Calculated properties

formula & symmetry & system & theory & remark & formation energy [eV] \\
\hline
tetragonal intermetallic CoCu4Al2 & I4mm & neutral missing Cu atom (next to 4 Al, 4 Co and 4 Cu), pure-element reservoirs, 35-atom supercell & PBEsol & - & 1.1 \\
monoclinic Ga2NP & Cm & neutral missing N atom (site 2 of 3), pure-element reservoirs, 24-atom supercell & r2SCAN & - & 2.5 \\
tetragonal intermetallic Y2ScCu3 & P4/mmm & neutral missing Y atom, pure-element reservoirs, 24-atom supercell & r²SCAN+rVV10 & doubtful & 2.3 \\
tetragonal Lu2Si2O7 & P41212 & neutral missing O atom (site 4 of 4), pure-element reservoirs, 44-atom supercell & MACE-MPA-0 (machine-learned potential) & - & 5.9 \\
cubic intermetallic Mg2LaAg & F-43m & neutral missing Mg atom (next to 4 Ag and 4 Mg), pure-element reservoirs, 64-atom supercell & r²SCAN+SOC & doubtful: it includes the strain energy of another functional's geometry & 1.7 \\
tetragonal cobalt nickel sulfide (CoNi5S8) & I-4m2 & neutral missing S atom (next to 4 Ni), pure-element reservoirs, 28-atom supercell & HSE06 & doubtful: it includes the strain energy of another functional's geometry & 0.9 \\
monoclinic In4GaAs4Sb & Cm & neutral missing As atom (site 2 of 4), pure-element reservoirs, 30-atom supercell & HSE06 & doubtful: it includes the strain energy of another functional's geometry & 3.0 \\
hexagonal intermetallic LaNi3Zn2 & P6/mmm & neutral missing La atom, pure-element reservoirs, 36-atom supercell & MS-B86bl & doubtful: it includes the strain energy of another functional's geometry & 2.1 \\
Ca3AuSn3Ge2 & P31m & neutral Sn vacancy, 27-atom cell, from the pure elements & HSE06 & doubtful: it includes the strain energy of another functional's geometry & 0.3 \\
In3Ga3AsSb5 & Cm & neutral As-on-Ga antisite (next to 1 As and 3 Sb), 36-atom cell, from the pure elements & r²SCAN+SOC & doubtful: it includes the strain energy of another functional's geometry & 1.6 \\
Heusler GdAu2In & - & neutral Gd on the In site, pure-element reservoirs, 32-atom supercell & MACE-MPA-0 (machine-learned potential) & - & -0.3 \\
monoclinic yttrium scandium indium nitride (YScInN3) & P2/m & neutral In on the Y site, pure-element reservoirs, 24-atom supercell & SevenNet-0 (machine-learned potential) & - & 3.8 \\